{"compound": "OCH3-terminated α-cristobalite SiO2(101) (4.9 OCH3/nm²)", "system": "reaction BuSH → SBu* + H* (by S-H scission, opening one of the surface's Si-O bonds; BuSH = butanethiol), 1.63 nm² supercell", "method": "r²SCAN+rVV10", "Bader charge of the reacting Si atom at the transition state [e]": 3.18, "Bader charge of the reacting O atom at the transition state [e]": -1.50, "Bader charge of the reacting S atom at the transition state [e]": -0.68, "Bader charge of the reacting H atom at the transition state [e]": 0.61}